fluorinated (1̄11) surface of monoclinic HfO₂ with 18.3 F atoms per nm², reaction HfH3* + F* + H2(g) → HfH4* + HF(g) at a top Hf atom (originally bonded to 6 F; already out on the surface, 6.3 Å from its lattice site), restructured surface, 1.31 nm² supercell | RPBE//r²SCAN+rVV10 (remark: not checked against measurements; includes a rearrangement of the surface; the last uptake includes an O atom's return to its site; the surface has many rebuilt forms, and lower ones may exist; the surface is metastable, as it has a lower form) | reaction energy of the ligand's uptake: 1.22 eV